Q: What does r²SCAN give for LaO4P [I41/a]?
A: The splitting of the top two valence bands is 0.09 eV.